With HISS, we obtain for a two-Si-backed N dangling-bond trap near the Si3N4-on-Si(001) interface (0.0 Å into the Si from interface 2, total charge -1, reaction: N-H + H in a bond of the channel → bare N + H2) (remark: one path at one site in one model; the bonds that change differ from those named; the end is hardly a minimum; not checked against measurements) an energy of the final state relative to the neutral dangling bond alone, H2 in the gas and an electron at the conduction edge of Si of -0.37 eV.